Computed values

Crystal & Case & Method & Remark & Difference of the Sb 3d binding energy from that of gaseous SbH3 (the solid's counted from the valence band maximum of Si0.75Ge0.25, and the gas's from the vacuum level) [eV] \\
\hline
HfO₂/SiO₂ bilayer on (001)-oriented Si₀.₇₅Ge₀.₂₅ epitaxially strained to the Si lattice & added Sb atom (bonded to 1 O at 2.02 Å, 1 Si at 2.56 Å and 1 Ge at 2.58 Å; 0.3 Å into the Si0.75Ge0.25 from the Si0.75Ge0.25/SiO2 interface at the channel's upper face) at a Si dangling bond (backed by one Ge, one O and one Si) with Sb in place of the Si (charge 0; 0.3 Å into the Si0.75Ge0.25 from the Si0.75Ge0.25/SiO2 interface at the channel's upper face) in a stack & PBEsol ΔSCF on HSE06 geometries & atoms' shifts narrowly missed their lab check; one small model of the interface; the alloy is an ordered stand-in & -6.86 \\